Simulation summary

| Crystal | System | Method | Remark | Result |
|---|---|---|---|---|
| gas-phase reaction of RhCl3 with Si2H6 giving the oxidative-addition product Rh(SiH3)2Cl3 | - | transition-state theory with Eckart tunneling on ωB97M-V//ωB97X-D3(BJ) | this method missed its lab check on rates; in ωB97M-V at 300 °C it's limited by collisions, so only an upper bound; a ground state's spin is unsure; one step's saddle wasn't found in DFT; needs a change of spin, so may be far slower; overstated, as the saddle lies below the reactants; may be far slower at low pressure; a path in another spin may be far faster | log10 k (k in cm³ molecule⁻¹ s⁻¹, 100 °C, triplet path, high-pressure limit) -9.5; log10 k (k in cm³ molecule⁻¹ s⁻¹, 200 °C, triplet path, high-pressure limit) -9.4; log10 k (k in cm³ molecule⁻¹ s⁻¹, 300 °C, triplet path, high-pressure limit) -9.4; log10 k (k in cm³ molecule⁻¹ s⁻¹, 400 °C, triplet path, high-pressure limit) -9.5 |
| Re_n cluster (n = 2) adsorbed on a 1T-phase HfS2 monolayer | prior to any reaction with the substrate | HSE06+D3(BJ)//r²SCAN+rVV10 | the same calculation in r2SCAN+rVV10 missed its lab check; rests on an intact structure that is metastable against reacting with the surface; its magnetic state differs between methods; the flat form isn't level | energy change on going from the flat-lying to the heaped or upright form 0.04 eV |
| precursor complex in the gas-phase ligand metathesis of Sc(CH3)2Cl with Al(CH3)3 giving Sc(CH3)3 and Al(CH3)2Cl | S = 0 | ωB97X-D3(BJ) | - | S_rel (298 K, 1 bar, separated reactants as zero) -212.8 J/(mol K); Sc···Al separation in the additional bonding contact between the reactants 2.79 angstrom; Mayer bond index of the additional Sc–Al bond joining the two reactants 0.17; C···Al separation in the additional bonding contact between the reactants 2.11 angstrom; Mayer bond index of the additional C–Al bond joining the two reactants 0.58; sum of Hirshfeld atomic charges Σq over the fragment from reactant 1 0.00 e |
| hydroxylated ZnO(10-10) surface of wurtzite with 3.0 terminal OH, 3.0 bridging OH and 3.0 H2O molecules per nm² | C atom (in C6H18N3Zr; bonded to 3 H and N; one of 6 alike) of the adsorbed product of the step O-H* + Zr(NMe2)4 → O-Zr(NMe2)3* + HNMe2, adsorbed at a surface density of 0.75 × 10¹⁴ per cm² | r²SCAN on r²SCAN+rVV10 geometries | the product may have lower forms | Bader atomic charge q(C) in the electronic ground state 0.43 e; Bader charge of C with the core hole (hole charge included) -0.76 e; extra electrons in the adsorbate's Bader volumes with the core hole relative to the ground state (overestimate of charge transfer) 0.08; highest minus lowest initial-state C 1s core-level shift (CLS) among like atoms 0.45 eV |
| In-Ga-O in the amorphous phase (In:Ga at. ratio 1:5) | O atom (bonded to 1 In and 2 Ga; 3.56 Å from the defect) at an O vacancy (charge +2; the missing O was bonded to 3 Ga; nearest metals Ga at 2.1 Å, Ga at 2.4 Å, Ga at 3.0 Å, Ga at 3.1 Å and Ga at 3.6 Å) | r²SCAN | not checked against measurements; a learned potential made the glass; includes a lasting rearrangement of the glass; without the cell's charged background, about 0.2 eV higher per unit of positive charge; with the core hole its sign may differ | initial-state O 1s core-level shift (CLS) from the mean O binding energy in the defect-free film 0.15 eV; defect-induced initial-state shift in the O 1s binding energy of the same atom -0.01 eV |
| Cl-decorated V_O near the interface between the (100) face of orthorhombic Hf0.5Zr0.5O2 and amorphous Al2O3 | a-Al2O3 side of interface 1, d = 0.7 Å | r²SCAN | one site in one model; a lower structure may be missing; not checked against measurements | ΔE_r of passivation by Cl2 gas (ΔE_r < 0 exothermic), E_F = midgap of orthorhombic Hf0.5Zr0.5O2 -0.40 eV; passivation reaction energy (negative if exothermic) from HCl, releasing 1/2 H2 (Fermi level at mid-gap of orthorhombic Hf0.5Zr0.5O2) 0.57 eV |
| monoclinic Ga2O3 | Fe–Zn complex (Fe_{Ga}–Zn_{Ga}), charge -1, spin 5/2, on the Ga site with 4 O at a mean 1.84 Å and the Ga site with 6 O at a mean 2.00 Å, about C1 symmetry, nucleus: Ga with 6 O at 1.89 to 2.09 Å, 3.02 Å from the atom with the most spin | DD-PBE0 on HSE06 geometries | - | C_Q(⁶⁹Ga) -13.1 MHz; spin-up minus spin-down electron count in the atom's Voronoi cell 0.005 electrons |
| perovskite SrHfO3 with 2 Gd substituting for Sr and 1 Sr vacancy per 8 formula units | minimum-energy configuration among those sampled, fully optimized, Pm symmetry, a ≤ b ≤ c in pseudocubic notation, monodomain, clamped-cell response at 0 K | r²SCAN+rVV10 with PBEsol's Born charges and ε∞ | not checked against measurements | large-signal ε_r (E ∥ a, ±1 MV/cm) 26.2; field-induced polarization along a at 1 MV/cm (stiffer sense) 2.23 μC/cm²; stored energy density at 1 MV/cm along a (stiffer field polarity) 1.11 J/cm³; induced dipole moment per unit volume along a at 1 MV/cm (softer bias polarity) 2.23 μC/cm²; energy storage density at 1 MV/cm along the a axis, in the softer sense 1.12 J/cm³ |